diamond cubic Si (Fd-3m), Cl on Si's site, in its lowest form at each charge by HSE06 (remark: the spin is unsure) → relaxation volume for q = +1, E<sub>F</sub> at the VBM 10.9 Å³, relaxation volume in charge state +1 with the Fermi level at the conduction band minimum 8.0 Å³, min. slope of formation energy vs. (001) biaxial tensile strain across orientational variants of the defect, q = +1, E<sub>F</sub> = VBM -111 meV/%, upper bound over defect orientations of the formation energy change per unit tensile biaxial strain in the (001) plane, charge +1, Fermi level at VBM -28 meV/%, rate of change of the formation energy with uniaxial-stress tensile strain along [110], q = +1, Fermi energy at the valence band edge, lowest value over orientations -52 meV/%, maximum strain derivative of the defect formation energy over orientations, uniaxial tension along [110], charge state +1, Fermi level at the VBM 13 meV/%
HfZrO4 (Pc), Rh on Hf's site, an ordered alloy, in its lowest form at each charge by DD-r²SCAN (remark: not checked against measurements) → relaxation volume for q = -1, E<sub>F</sub> at the VBM 1.1 Å³, relaxation volume in charge state -1 with the Fermi level at the conduction band minimum -1.1 Å³, biaxial strain coefficient of the formation energy ((001) plane, tensile strain positive) in charge state -1, Fermi energy at the valence-band maximum 0 meV/%, dE^f/dε under [100] uniaxial tension, charge state -1, E<sub>F</sub> = E<sub>V</sub> 4 meV/%
tetragonal MoSi<sub>2</sub>, Nb<sub>Mo</sub> defect by RPBE (remark: not checked against measurements) → relaxation volume 3.3 Å³, strain derivative of the formation energy under tensile biaxial strain in the (001) plane -28 meV/%, strain derivative of the defect formation energy under uniaxial tension along [100] -10 meV/%
B20 CoSi, Nb<sub>Co</sub> defect by RPBE (remark: not checked against measurements) → relaxation volume 13.8 Å³, solute local moment 0.3 Bohr magnetons, ΔM<sub>tot</sub> (defective minus pristine cell) 1.6 Bohr magnetons, strain derivative of the formation energy under tensile biaxial strain in the (001) plane -216 meV/%, strain derivative of the defect formation energy under uniaxial tension along [100] -77 meV/%
hexagonal TaN (P-6m2), V_Ta–He complex, He coordinated by 6 N and 8 Ta by r²SCAN (remark: rough, from a coarse k-mesh) → relaxation volume -2.6 Å³
InGaZnO4 (P2/m), vacancy of In, with its cations ordered, in its lowest form at each charge by DD-r²SCAN (remark: not checked against measurements) → relaxation volume for q = -2, E<sub>F</sub> at the VBM 1.8 Å³, relaxation volume in charge state -2 with the Fermi level at the conduction band minimum -5.6 Å³
alpha-Ti, F<sub>i</sub> defect, in the energetically most favorable arrangement on its migration route by RPBE (remark: the same calculation in PBEsol missed its lab check) → relaxation volume 7.5 Å³
wurtzite AlN (P6<sub>3</sub>mc), vanadium interstitial, in the energetically most favorable arrangement on its migration route by HSE06 (remark: depends on the cell's size; a rival form or path lies close; not checked against measurements) → relaxation volume for q = +2, E<sub>F</sub> at the VBM 10.3 Å³, relaxation volume in charge state +2 with the Fermi level at the conduction band minimum 24.3 Å³
B2 RuAl (Pm-3m), Ge on Al's site by PBEsol (remark: not checked against measurements) → relaxation volume 0.0 Å³, strain derivative of the formation energy under tensile biaxial strain in the (001) plane 0 meV/%, strain derivative of the defect formation energy under uniaxial tension along [100] 0 meV/%
α-quartz SiO<sub>2</sub>, F<sub>O</sub>–F<sub>O</sub> center, lowest-energy configuration for each charge state by DD-r²SCAN (remark: the pair may not be bound; not checked against measurements) → relaxation volume for q = -2, E<sub>F</sub> at the VBM -4.4 Å³, relaxation volume in charge state -2 with the Fermi level at the conduction band minimum -45.7 Å³, biaxial strain coefficient of the formation energy ((001) plane, tensile strain positive) in charge state -2, Fermi energy at the valence-band maximum 23 meV/%, rate of change of the formation energy with uniaxial-stress tensile strain along [100], q = -2, Fermi energy at the valence band edge, lowest value over orientations -42 meV/%, maximum strain derivative of the defect formation energy over orientations, uniaxial tension along [100], charge state -2, Fermi level at the VBM 75 meV/%
wurtzite GaN (P63mc), Li on Ga's site next to O on N's site, in its lowest form at each charge by HSE06 (remark: not checked against measurements) → relaxation volume for q = -1, E<sub>F</sub> at the VBM 0.3 Å³, relaxation volume in charge state -1 with the Fermi level at the conduction band minimum -5.8 Å³, biaxial strain coefficient of the formation energy ((001) plane, tensile strain positive) in charge state -1, Fermi energy at the valence-band maximum 3 meV/%, rate of change of the formation energy with uniaxial-stress tensile strain along [100], q = -1, Fermi energy at the valence band edge, lowest value over orientations -2 meV/%, maximum strain derivative of the defect formation energy over orientations, uniaxial tension along [100], charge state -1, Fermi level at the VBM 6 meV/%
osbornite (TiN), Ir<sub>Ti</sub> defect by r²SCAN (remark: not checked against measurements) → relaxation volume 2.1 Å³, strain derivative of the formation energy under tensile biaxial strain in the (001) plane -61 meV/%, strain derivative of the defect formation energy under uniaxial tension along [100] -25 meV/%
β-Si<sub>3</sub>N<sub>4</sub>, C<sub>N</sub>–O<sub>N</sub> center, lowest-energy configuration for each charge state by DD-r²SCAN (remark: the pair may not be bound; not checked against measurements) → relaxation volume for q = +1, E<sub>F</sub> at the VBM 2.6 Å³, relaxation volume in charge state +1 with the Fermi level at the conduction band minimum 4.8 Å³
NiSi2 (Fm-3m), Ge on Ni's site by r²SCAN (remark: not checked against measurements) → relaxation volume 15.8 Å³, strain derivative of the formation energy under tensile biaxial strain in the (001) plane -97 meV/%, strain derivative of the defect formation energy under uniaxial tension along [100] -29 meV/%
θ-Al2O3 (C2/m), N on O's site next to a vacancy of Al, in its lowest form at each charge by HSE06 (remark: not checked against measurements) → relaxation volume for q = +1, E<sub>F</sub> at the VBM 1.6 Å³, relaxation volume in charge state +1 with the Fermi level at the conduction band minimum 8.9 Å³
C (Fd-3m), Mn on C's site, in its lowest form at each charge by r²SCAN → relaxation volume ΔV<sub>rel</sub> of the 0 charge state 8.9 Å³, (dE_f/dε_∥)_min over orientations, (001) biaxial strain, tension positive, q = 0 -469 meV/%, (dE_f/dε_∥)_max over orientations, (001) biaxial strain, tension positive, q = 0 -405 meV/%, lowest slope of formation energy vs. tensile strain among defect orientations, uniaxial stress along [110], charge 0 -232 meV/%, rate of change of the formation energy with uniaxial-stress tensile strain along [110], q = 0, highest value over orientations -200 meV/%
Al (Fm-3m), Al vacancy by r²SCAN → relaxation volume in a 216-site supercell -3.8 Å³, separation between the vacancy center and the closest aluminum atom 2.79 Å
zinc-blende ZnS (F-43m), P<sub>S</sub> defect, lowest-energy configuration for each charge state by HSE06 (remark: not checked against measurements) → relaxation volume ΔV<sub>rel</sub> of the 0 charge state 3.4 Å³, slope of the defect formation energy versus biaxial strain in the (001) plane (tensile positive) for charge state 0 -13 meV/%, lowest slope of formation energy vs. tensile strain among defect orientations, uniaxial stress along [110], charge 0 -20 meV/%, rate of change of the formation energy with uniaxial-stress tensile strain along [110], q = 0, highest value over orientations 6 meV/%
Si2N2O (Cmc21), O on N's site next to a vacancy of N, in its lowest form at each charge by HSE06 (remark: not checked against measurements) → relaxation volume for q = -1, E<sub>F</sub> at the VBM 4.1 Å³, relaxation volume in charge state -1 with the Fermi level at the conduction band minimum -5.2 Å³
hexagonal La2O3 (P-3m1), Ge on La's site, in its lowest form at each charge by r²SCAN (remark: not checked against measurements) → relaxation volume for q = -3, E<sub>F</sub> at the VBM 13.8 Å³, relaxation volume in charge state -3 with the Fermi level at the conduction band minimum 12.9 Å³, biaxial strain coefficient of the formation energy ((001) plane, tensile strain positive) in charge state -3, Fermi energy at the valence-band maximum -401 meV/%, rate of change of the formation energy with uniaxial-stress tensile strain along [100], q = -3, Fermi energy at the valence band edge, lowest value over orientations -92 meV/%, maximum strain derivative of the defect formation energy over orientations, uniaxial tension along [100], charge state -3, Fermi level at the VBM -46 meV/%
bixbyite In<sub>2</sub>O<sub>3</sub>, C<sub>O</sub> defect, lowest-energy configuration for each charge state by r²SCAN (remark: not checked against measurements) → relaxation volume for q = +2, E<sub>F</sub> at the VBM 15.6 Å³, relaxation volume in charge state +2 with the Fermi level at the conduction band minimum 26.4 Å³, min. slope of formation energy vs. (001) biaxial tensile strain across orientational variants of the defect, q = +2, E<sub>F</sub> = VBM -243 meV/%, upper bound over defect orientations of the formation energy change per unit tensile biaxial strain in the (001) plane, charge +2, Fermi level at VBM -98 meV/%, rate of change of the formation energy with uniaxial-stress tensile strain along [110], q = +2, Fermi energy at the valence band edge, lowest value over orientations -100 meV/%, maximum strain derivative of the defect formation energy over orientations, uniaxial tension along [110], charge state +2, Fermi level at the VBM 7 meV/%
B31 NiSi, Li<sub>Ni</sub> defect by PBEsol (remark: not checked against measurements) → relaxation volume 2.4 Å³, strain derivative of the formation energy under tensile biaxial strain in the (001) plane -39 meV/%, strain derivative of the defect formation energy under uniaxial tension along [100] -10 meV/%
4H-SiC, B<sub>i</sub> defect, lowest-energy configuration for each charge state by DD-r²SCAN (remark: not checked against measurements) → relaxation volume for q = +1, E<sub>F</sub> at the VBM 2.6 Å³, relaxation volume in charge state +1 with the Fermi level at the conduction band minimum 3.1 Å³, biaxial strain coefficient of the formation energy ((001) plane, tensile strain positive) in charge state +1, Fermi energy at the valence-band maximum -2 meV/%, dE^f/dε under [100] uniaxial tension, charge state +1, E<sub>F</sub> = E<sub>V</sub> -1 meV/%
ferroelectric orthorhombic HfO<sub>2</sub>, V<sub>Hf</sub>–V<sub>O</sub> center, lowest-energy configuration for each charge state by DD-r²SCAN (remark: a doubtful electronic state; not checked against measurements) → relaxation volume for q = -3, E<sub>F</sub> at the VBM 7.1 Å³, relaxation volume in charge state -3 with the Fermi level at the conduction band minimum 1.6 Å³
rutile GeO<sub>2</sub>, N<sub>O</sub>–H<sub>i</sub> center, lowest-energy configuration for each charge state by HSE06 (remark: not checked against measurements) → relaxation volume for q = +1, E<sub>F</sub> at the VBM 5.1 Å³, relaxation volume in charge state +1 with the Fermi level at the conduction band minimum 13.6 Å³
Ni (Fm-3m), Be on Ni's site by RPBE (remark: this method missed its lab check) → relaxation volume -3.3 Å³, strain derivative of the formation energy under tensile biaxial strain in the (111) plane 52 meV/%, strain derivative of the defect formation energy under uniaxial tension along [100] 11 meV/%
zinc-blende SiGe (F-43m), Ru on Si's site, an ordered alloy, in its lowest form at each charge by DD-r²SCAN (remark: the same atoms are lower as another defect; not checked against measurements) → relaxation volume ΔV<sub>rel</sub> of the 0 charge state -0.8 Å³, slope of the defect formation energy versus biaxial strain in the (001) plane (tensile positive) for charge state 0 5 meV/%, formation energy change per unit tensile strain under [110] uniaxial stress, defect charge 0 3 meV/%
orthorhombic HfSi<sub>2</sub> (Cmcm), O<sub>i</sub> defect by r²SCAN → relaxation volume in a 216-site supercell 13.5 Å³, d<sub>min</sub>(defect–Si) 1.64 Å, Bader charge of the O defect atom -1.59 e
hexagonal Ti<sub>5</sub>Si<sub>3</sub> (P6<sub>3</sub>/mcm), Ti<sub>i</sub> defect, forcing a single Si atom off its regular site by r²SCAN → relaxation volume in a 192-site supercell 18.1 Å³, d<sub>min</sub>(defect–Ti) 2.66 Å
cubic Ag (Fm-3m), Rh<sub>Ag</sub> defect by r²SCAN → relaxation volume in a 216-site supercell -4.5 Å³, d<sub>min</sub>(defect–Ag) 2.87 Å, Bader charge of the Rh defect atom -0.24 e
cubic Cu (Fm-3m), Ta<sub>Cu</sub> defect by r²SCAN → relaxation volume in a 216-site supercell 8.1 Å³, d<sub>min</sub>(defect–Cu) 2.59 Å, Bader charge of the Ta defect atom 1.17 e
rock-salt TiC (Fm-3m), O<sub>C</sub>–V<sub>C</sub> center, in the energetically most favorable arrangement on its migration route by PBEsol (remark: a rival form or path lies close; not checked against measurements) → relaxation volume 0.0 Å³